First-principles data

Within hybrid DFT (HSE06), K2Pb3Br8 (C2/m) is found to have a calculated least direct gap of 3.98 eV, a calculated band gap with spin-orbit coupling of 3.35 eV and a calculated least direct gap with spin-orbit coupling of 3.47 eV.

Within r2SCAN+U, F8Hg2Pu (I-4) is found to have a magnetisation of 0.28 T.

Within DFT (r2SCAN), ordered Ba0.25Sr0.75Mg2 (R3m) is found to have a nearest neighbours (Mg–Mg) of 3.21 Å, a nearest neighbours (Sr–Mg) of 3.76 Å and a nearest neighbours (Ba–Mg) of 3.80 Å.

F6In2Zr (P-3m1) was studied in DFT (r2SCAN), where its bulk modulus equals 12 GPa.